Calculated properties

orthorhombic SrGeO4H2 (Fdd2) by r2SCAN meta-GGA => ΔHf -2.0 eV/atom
α-lead dioxide by r2SCAN+rVV10 => shear modulus G 46 GPa, modulus of elasticity 123 GPa
(001)-oriented monoclinic BaCsSiTe3 surface (C2/m) by r2SCAN meta-GGA => surface energy per unit area 0.2 J/m2
Ra2Ba2CuAsS3 (P63/mmc) by HSE06 hybrid DFT => theoretical VBM–CBM gap 1.2 eV